{"formula": "Mn₁₇Y₂C₃", "sg": "R3, No. 146", "xc": "r²SCAN", "electrons per atom (filled shells, Y 4d)": 2.3, "band centre from the Fermi level (filled shells, Y 4d) [eV]": -2.62, "electrons per atom (filled shells, Mn 3d)": 5.7, "band centre from the Fermi level (filled shells, Mn 3d) [eV]": -3.02, "electrons per atom (filled shells, C 2p)": 3.5, "band centre from the Fermi level (filled shells, C 2p) [eV]": -4.11}